the hexagonal Mg$_{3}$Y$_{3}$CuSi$_{2}$(10$\bar{1}$0) surface [P$\bar{6}$2m, hexagonal] (thickness t = 18.5 Å) was studied in PBEsol, where its work function equals 3.0 eV.
Within r2SCAN, the (10-11) surface of NiCu [R-3m] (6.4 Å film) is found to have a work function of 4.6 eV.
the monoclinic Ti$_{8}$C$_{3}$N$_{2}$(110) surface [C2/m, monoclinic] (thickness t = 15.4 Å) was studied in r2SCAN+D3(BJ)-ATM, where its work function equals 3.3 eV.
Within r2SCAN, the orthorhombic MoNi$_{3}$(001) surface [Pmmn, orthorhombic] (thickness t = 13.2 Å) is found to have a work function of 4.5 eV.